{"compound": "Al(dmap)Cl2 adsorbed on Al-terminated Ni2Al3(10-11)", "system": "dmap: 1-dimethylamino-2-propoxide", "method": "rev-vdW-DF2", "remark": "this method missed its lab check on binding energies", "harmonic free energy of adsorption at 10 Pa (200 °C) [eV]": -0.68, "harmonic free energy of adsorption at 10 Pa (300 °C) [eV]": -0.40, "harmonic free energy of adsorption at 10 Pa (400 °C) [eV]": -0.12}